Simulation summary

β-Si3N4(0001) with 6.0 NH2/nm² and 6.0 NH/nm², band of the rock of CH3 bonded to C (mixed with the rock of CH2 bonded to C and Ru; the lower in wavenumber of 2 such; 2 modes per cell) at the reacting site after the step Ru(dmbd)(CO)3 → Ru(dmbd)(CO)2* + CO (dmbd = 2,3-dimethylbutadiene), cell covering 1.5 square nanometres
functional: DFT-PBEsol
remark: not checked against measurements; the product may have lower forms
infrared intensity (per cell, field normal to the surface): 0.9 km/mol

tellurium-doped GaP (F-43m) with a dopant concentration of 3.9×10²⁰ atoms/cm³ (1.56% of the phosphorus replaced), periodic dopants in the neutral charge state, lattice vectors of the r2SCAN-relaxed undoped host, spin-orbit effects omitted
functional: DFT (r2SCAN)
remark: not checked against measurements; the sampled k-points may miss some valleys
Fermi level above the conduction band edge: 0.138 eV

O-site Cl dopant in amorphous InGaZnO (In/Ga/Zn = 1/3/6), four-coordinate oxygen site, bonds of 2.12, 2.29 and 2.41 Å to In and 2.15 Å to Zn before the defect is introduced
functional: HSE06 (relaxed in HSE06)
remark: a learned potential made the glass; not checked against measurements; one site in one model; includes a lasting rearrangement of the glass
Fermi level, counted upwards from the conduction band minimum, at which the ion takes two electrons and parts into a neutral O vacancy and a distant ion (charge +1): 0.69 eV

hydroxylated alpha-Al2O3 (0001) surface with 15.3 bridging OH groups per square nanometre, reaction (O)2AlMe* + H2O → (O)2Al(OH)* + CH4 (co-reactant's ligand exchange; following O-H* + AlMe3 → O-AlMe2* + CH4 and then O-H* + O-AlMe2* → (O)2AlMe* + CH4; the grafted Al is bonded to two O and one OH of the surface), cell cross-section 1.37 nm² parallel to the surface
functional: RPBE//r2SCAN+rVV10
remark: not checked against measurements
adsorption energy before reaction (negative if bound): -0.28 eV
reaction energy (from the separated reactants to the separated products): -1.45 eV
reaction energy (from the separated reactants to the adsorbed products, before desorption): -1.35 eV
desorption energy of the gaseous product: -0.11 eV

amorphous-phase Ga2O3, O atom (bonded to 3 Ga; 2.78 Å from the defect) at an O vacancy (charge 0; the missing O was bonded to 2 Ga; nearest metals Ga at 1.4 Å, Ga at 1.6 Å, Ga at 2.7 Å, Ga at 3.6 Å and Ga at 3.6 Å)
functional: HSE06 on r2SCAN geometries
remark: such values missed their lab check; a learned potential made the glass
quadrupole coupling C_Q of ¹⁷O: 6.77 MHz

alpha-cristobalite SiO2 (101) surface carrying 4.9 × 10¹⁴ single silanols/cm², band of the bend of OH bonded to Si (one mode per cell) at the reacting site before the step Hf-O-H* + InMe3 → Hf-O-InMe2* + CH4 (earlier: HfCl4 binds at O-H and loses Cl as HCl, then H2O replaces the grafted group's Cl with OH, releasing HCl (three times)), cell covering 1.6 square nanometres
functional: DFT-PBEsol
remark: not checked against measurements; rough, from few k-points
infrared intensity (per cell, summed over both in-plane directions): 41 km/mol

single Nb dopant replacing a host atom 3.7 Å under the Rh(100) surface
functional: RPBE on rescaled rev-vdW-DF2 geometries
remark: the same calculation in rev-vdW-DF2 missed its lab check on pure metals
substitution energy (Nb taken from solid Nb, Rh returned to solid Rh): -1.65 eV

amorphous InGaZnO_x (In/Ga/Zn molar ratio 1/1/4), O atom (bonded to 1 Ga and 2 Zn; 2.66 Å from the defect) at an O vacancy holding two H (charge +2; as one H on metal and a hydroxyl; the missing O was bonded to 2 In and 2 Zn; nearest metals In at 1.9 Å, Zn at 2.1 Å, Zn at 2.2 Å, Ga at 3.1 Å and In at 3.2 Å)
functional: DFT (r2SCAN)
remark: such values missed their lab check; a learned potential made the glass
quadrupole coupling C_Q of ¹⁷O: 4.57 MHz
field-gradient asymmetry η: 0.05

amorphous InGaO_x (In/Ga = 1/5), O atom (bonded to 3 In and 1 Ga; 2.83 Å from the defect) at an O vacancy holding one H (charge +1; as H on metal; the missing O was bonded to 1 In and 2 Ga; nearest metals Ga at 2.0 Å, In at 2.1 Å, Ga at 3.0 Å, Ga at 3.1 Å and Ga at 3.6 Å)
functional: LAK on r2SCAN geometries
remark: such values missed their lab check; a learned potential made the glass
quadrupole coupling C_Q of ¹⁷O: -2.67 MHz

clean (-111)-oriented monoclinic HfO2 surface, Cl atom (in Cl3Zr; bonded to Zr) of the adsorbed product of the step ZrCl4 → ZrCl3* + Cl*, at a coverage of 0.76/nm²
functional: r2SCAN ΔSCF on r2SCAN+rVV10 geometries
remark: not checked against measurements; the product may have lower forms
core-level Cl 2p3/2 binding-energy shift (relative to Cl bonded to Zr in gaseous ZrCl4): -2.07 eV
initial-state part of the Cl 2p3/2 shift (relative to Cl bonded to Zr in gaseous ZrCl4): -1.04 eV
final-state (screening) part of the Cl 2p3/2 shift (relative to Cl bonded to Zr in gaseous ZrCl4): -1.03 eV

interstitial Co in amorphous GeO2, Fermi level at the middle of the band gap
functional: r2SCAN+rVV10 on r2SCAN geometries
remark: not checked against measurements; a learned potential made the glass
most stable charge state: 2 e

Ar at the Σ17 (410) symmetric tilt grain boundary ([001] tilt axis) in fcc Cu, Cu substitutional site, 1.5 Å off the boundary plane, 1 solute/0.79 nm²
functional: DFT (r2SCAN)
remark: this method missed its lab check; the solute relaxes over 1 Å off that site
segregation energy from a substitutional site in bulk Cu (negative if bound): -1.64 eV

amorphous Ga-Zn oxide (Ga:Zn = 1:2), O atom (bonded to 1 Ga and 3 Zn; 3.95 Å from the defect) at an O vacancy holding one H (charge +1; as H on metal; the missing O was bonded to 1 Ga and 3 Zn; nearest metals Zn at 1.8 Å, Zn at 1.9 Å, Zn at 2.8 Å, Ga at 3.0 Å and Zn at 3.2 Å)
functional: HSE06 on r2SCAN geometries
remark: such values missed their lab check; a learned potential made the glass; includes a lasting rearrangement of the glass
quadrupole coupling C_Q of ¹⁷O: -3.09 MHz

wurtzite GaN [P63mc], Fe on Ga's site next to interstitial Li, charge 0, Cs symmetry, local vibrational mode: the highest of 6
functional: DFT (r2SCAN)
harmonic wavenumber: 787 cm-1
harmonic wavenumber (⁶Li in place of ⁷Li at the defect's Li): 818 cm-1

clean, dimerized Si0.5Ge0.5(100) with p(2x2) dimer buckling, Cl atom (in ClH2Si; bonded to Si) of reacted SiH2Cl2 (split into ClH2Si (on Ge) and Cl (on Si)), at a coverage of 0.82/nm²
functional: r2SCAN ΔSCF on r2SCAN+rVV10 geometries
remark: its lab check passed, but had no case like this; one random arrangement of the alloy; other products may be lower
core-level Cl 2p3/2 binding energy (from the vacuum level of the adsorbate-free surface, calibrated to one measured line): 204.58 eV

non-crystalline InGaZnO4 with 6.9 surface OH per nm², reaction O-TaCl4* + H2O → O-TaCl3(OH)* + HCl (co-reactant's ligand exchange; following O-H* + TaCl5 → O-TaCl4* + HCl; the grafted Ta is bonded to one O and one OH of the surface), cell cross-section 1.16 nm² parallel to the surface
functional: RPBE//r2SCAN+rVV10
remark: r2SCAN+rVV10 missed its lab check on barriers; a higher saddle may lie on the way; one patch of a glass that a learned potential made; other bonds change too
activation barrier (largest rise from a minimum to a saddle): 0.52 eV

vitreous MgAl2O4, reaction Mg-O + HF → Mg-F + H-O of one molecule with one Mg-O bond, one 2.12 Å bond taken as a low-product site, its attacked Mg bound to 5 O and its leaving O bound to 1 Al and 3 Mg at 83°, 88° and 128° to the bond
functional: PBE0-D3(BJ) on r2SCAN+rVV10 geometries
remark: a learned potential made the glass; the molecule falls apart with no barrier; the attacked bond doesn't fully break
calculated gap of the cell at Γ (in the product): 6.19 eV

an interstitial O2 molecule in amorphous In-Zn oxide (In:Zn = 1:1), Fermi level at the conduction band minimum, against O2 gas
functional: DD-PBE0
remark: a learned potential made the glass; not checked against measurements, and a related check on crystals missed; without dispersion
standard deviation over sites beside voids of the formation energy (charge 0): 0.38 eV

Ta2N [P-31m], boron trapped by the tantalum vacancy, B coordinated by 5 Ta and 2 N, vacancy formation energy included, B referenced to α-rhombohedral boron and removed Ta to elemental Ta
functional: DFT (r2SCAN)
remark: not checked against measurements; a site further from the vacancy may bind it more
solution energy (without zero-point energy): 2.57 eV

tetragonal rutile SnO2, substitutional Ga on the Sn site adjacent to substitutional Al on the Sn site (GaSn–AlSn), charge -1, spin 1/2, about Cs symmetry, nucleus: Sn with 6 O at 2.06 to 2.10 Å, 3.69 Å from the atom with the most spin
functional: hybrid DFT (HSE06)
remark: the isotropic part lacks core polarization
principal ¹¹⁹Sn hyperfine value (smallest in size): 14.1 MHz
principal ¹¹⁹Sn hyperfine value (middle in size): 15.2 MHz
principal ¹¹⁹Sn hyperfine value (largest in size): 15.6 MHz

rock-salt MgO, vacant Mg site adjacent to substitutional Sc on the Mg site (VMg–ScMg), most favourable atomic arrangement for each defect charge
functional: DFT (r2SCAN)
remark: the supercell may bias an open shell's anisotropy; not checked against measurements
slope of the formation energy with tensile biaxial strain in the (001) plane (charge +1, Fermi level at the valence band top, minimum over orientations): -65 meV/%
slope of the formation energy with tensile biaxial strain in the (001) plane (charge +1, Fermi level at the valence band top, maximum over orientations): -59 meV/%
slope of the formation energy with tensile strain under uniaxial stress along [110] (charge +1, Fermi level at the valence band top, minimum over orientations): -32 meV/%
slope of the formation energy with tensile strain under uniaxial stress along [110] (charge +1, Fermi level at the valence band top, maximum over orientations): -24 meV/%

sinoite (Si2N2O), substitutional B on the Si site adjacent to substitutional B on the Si site (BSi–BSi), charge -1, spin 1/2, about C1 symmetry, nucleus: B with 1 O at 1.46 Å and 3 N at 1.55 to 1.68 Å, part of the defect, 1.68 Å from the atom with the most spin
functional: PBEsol on HSE06 geometries
isotropic ¹¹B hyperfine coupling a: -11.8 MHz
axial ¹¹B hyperfine coupling b (A∥ = a + 2b): 1.64 MHz
quadrupole coupling eQVzz/h of ¹¹B: 0.58 MHz
net spin on the atom (in its Voronoi cell): -0.009 electrons

Al0.25Ga0.75N(0001) with an overlayer of Al2O3, Al atom (bonded to 4 O at 1.70 to 1.83 Å; 2.5 Å from the defect's centre; 4.5 Å into the amorphous Al2O3 from the interface at the Ga face (0001) of Al0.25Ga0.75N) at interstitial H (charge -1; 3.4 Å into the amorphous Al2O3 from the interface at the Ga face (0001) of Al0.25Ga0.75N) in a stack
functional: PBEsol ΔSCF on HSE06 geometries
remark: atoms' shifts narrowly missed their lab check; one small model of the interface; the glass has partly ordered; the frozen core made Al's shifts 12% off in test molecules; includes this model's interface dipole
core-level Al 2p binding-energy shift (relative to the mean line inside the Al0.25Ga0.75N without the defect): 0.42 eV
initial-state part of the Al 2p shift (relative to the mean line inside the Al0.25Ga0.75N without the defect): -0.30 eV
final-state (screening) part of the Al 2p shift (relative to the mean line inside the Al0.25Ga0.75N without the defect): 0.72 eV

zinc-blende ZnS [F-43m], interstitial Ti
functional: r2SCAN with HSE06 band edges
remark: a lower state may be missing; less sure for a partly filled d or f shell; an unsure finite-size correction; the host's gap may be too narrow
transition level above valence band (+4/+3): 0.36 eV
transition level below conduction band (+4/+3): 3.02 eV
transition level above valence band (+3/+2): 0.65 eV
transition level below conduction band (+3/+2): 2.73 eV

stibnite Sb2S3, substitutional Br on the S site (BrS), 4c Wyckoff site, 3 Sb neighbors, mean distance 2.75 Å
functional: r2SCAN+rVV10
distance from the Br atom to its nearest neighbour, Sb (charge +1): 2.89 Å
displacement of the Br atom from the lattice site (charge +1): 0.08 Å
distance from the Br atom to its nearest neighbour, Sb (charge -1): 2.70 Å
displacement of the Br atom from the lattice site (charge -1): 0.10 Å

amorphous In-Ga-Zn oxide (In:Ga:Zn = 10:1:1), In atom (neighbours O at 2.05, 2.06, 2.11, 2.15 and 2.30 Å; nearest metal In at 3.30 Å; 3.4 Å from the defect) at interstitial H (charge +1; as a hydroxyl; nearest metals Ga at 2.4 Å, In at 2.6 Å, In at 2.8 Å, In at 2.9 Å and Zn at 3.2 Å)
functional: HSE06 ΔSCF on r2SCAN geometries
remark: not checked against measurements; a learned potential made the glass; includes a lasting rearrangement of the glass; without the cell's charged background, about 0.2 eV higher per unit of positive charge
core-level In 3d binding-energy shift (relative to its element's mean in the defect-free film): -0.12 eV

one Mn interstitial in carbon-doped oxide (SiCOH) with one in four bridges being CH2, charge state +2, EF at midgap, averaged over the lowest-energy site of each cell
functional: DD-PBE0 on r2SCAN geometries
remark: not checked against measurements; the glass is a bond-switching model
solution energy (against a free Mn atom): -0.40 eV

bare Ru(0001), band of the symmetric Ru-Ti stretch of Ti bonded to two Cl and four Ru (mixed with the symmetric Ti-Cl stretch of Cl bonded to Ru and Ti; one mode per cell) at the reacting site after the step TiCl3* → TiCl2* + Cl* (earlier: TiCl4 dissociates at its bond to Cl), 1.0 nm² cell
functional: DFT-PBEsol
remark: such values missed their lab check in r2SCAN+rVV10; the product may have lower forms
harmonic wavenumber: 314 cm-1

bond scission of adsorbed SiF(CH3)2 that gives Si(CH3)2* and F* on platinum (111)
functional: r2SCAN+rVV10//rev-vdW-DF2
remark: not checked against measurements
reaction energy (each species adsorbed separately): 1.42 eV

GaF3 + SiHCl → Ga(SiHClF)F2 (insertion, gas phase)
functional: ωB97X-D3(BJ)
Ga-F distance (broken bond, in the product): 3.26 Å
Ga-F Mayer bond order (broken bond, in the product): 0.00
Ga-Si distance (new bond in the product): 2.38 Å
Ga-Si Mayer bond order (new bond in the product): 0.90
Si-F distance (new bond in the product): 1.60 Å
Si-F Mayer bond order (new bond in the product): 1.13

a shorted capacitor of tetragonal (P4mm) PbZr0.5Ti0.5O3 (001) between Pd(001) electrodes, 17 cation planes thick, ending in PbO, ordered alloy, fcc Pd strained to fit the film, single domain
functional: PBEsol with a finer k-mesh on r2SCAN+rVV10 geometries
remark: the same calculation in HSE06 missed its lab check; an interface reacted
electron barrier (interface that the polarization points away from): 1.56 eV
electron barrier (interface that the polarization points toward): 1.75 eV
hole barrier (interface that the polarization points away from): 0.82 eV
hole barrier (interface that the polarization points toward): 0.63 eV

Ti5Si3 [P6_3/mcm], helium trapped by the silicon vacancy, He coordinated by 2 Ti
functional: DFT (r2SCAN)
remark: rough, from a coarse k-mesh
relaxation volume: -0.5 Å³